Computed values

With r2SCAN+U, we obtain for monoclinic CaPu2B10O19 (space group No. 5) a volume of 10 Å³/atom. Calculations on orthorhombic Ba3TeO4Cl2 (space group No. 38) with r2SCAN yield a volume of 23 Å³/atom. With r2SCAN+U, we obtain for trigonal Tl3Mg2CoF9 (space group No. 164) a volume of 14 Å³/atom. With r2SCAN, we obtain for tetragonal Na2Sr2Zn (space group No. 139) a volume of 37 Å³/atom. Calculations on cubic Ba2HoReO6 (space group No. 225) with r2SCAN yield a volume of 15 Å³/atom. With r2SCAN, we obtain for orthorhombic AcCuPu2N4 (space group No. 63) a volume of 15 Å³/atom. With r2SCAN, we obtain for tetragonal La2FePtN (space group No. 123) a volume of 20 Å³/atom. Calculations on rhombohedral Na7PaS6 (space group No. 146) with r2SCAN yield a volume of 24 Å³/atom.